Computed values

(100) tetragonal Zr4CoPt surface (I422), 9.7 Å thick film
functional: r2SCAN+rVV10
surface energy per unit area: 2.1 J m-2

tetragonal Co3B (tricobalt boride) (I-42m)
functional: PET-OMat-S (machine-learned potential)
enthalpy of formation: -0.2 eV per atom

SrAu2AgAl2, (11-20) film, around 9 angstroms thick, outermost silver swapped out for lithium
functional: mBEEF
work function φ: 4.0 eV

hexagonal Zr4GeC2S (P-6m2)
functional: r2SCAN+D3(BJ)
DOS near E_F (about ±0.2 eV): 0.361 states/eV per atom

(100) tetragonal Pt4Si surface (P4/nmm), 7.9 Å thick film
functional: HSEsol
remark: doubtful: it includes the strain energy of another functional's geometry
surface energy per unit area: 2.0 J m-2

MgHfNiZn (F-43m)
functional: vdW-DF-cx
DOS near E_F (about ±0.2 eV): 0.546 states/eV per atom
mean carrier speed at the Fermi energy: 3.923 10⁵ m/s

Ba3AlN3 (P63/m), neutral Ba vacancy, 42-atom cell
functional: r²SCAN
remark: doubtful: the moment doesn't fit the electron count, so bands are partly filled on this k-mesh
total spin moment per cell: 1.552 Bohr magnetons
largest atomic spin magnetic moment: 0.586 Bohr magnetons

hexagonal La6IrSn2 (P-62m)
functional: PET-OMat-S (machine-learned potential)
shear modulus (VRH average): 13.91 GPa
Young's modulus E in the Hill approximation: 38.02 GPa
c11: 64.96 GPa
c12: 36.17 GPa
c13: 43.11 GPa
c33: 54.82 GPa

Zr4N5 (C2/m), (001) surface, 13.6 Å film
functional: r²SCAN
mean nearest-neighbour (NN) spacing: 2.121 Å
extent of the slab's atomic coordinates along the surface normal: 11.82 Å
minimum atomic pair distance r_min: 2.050 Å

rhombohedral Be17Hf2 (R-3m), Zr atom occupying a Hf lattice site (Zr_Hf), site fraction 1/4
functional: HLE17
DOS near E_F (about ±0.4 eV): 0.164 states/eV per atom

tetragonal Mg5AuZn2 (I4/mcm)
functional: GGA-PBEsol
c33: 66.76 GPa
c44: 35.32 GPa
ν (Hill average): 0.274

Pt5AgZn4 (P4/mmm), neutral Ag-on-Pt antisite (site 2 of 3), 40-atom cell, from the pure elements
functional: PET-OMat-S (machine-learned potential)
E_form: 0.8 eV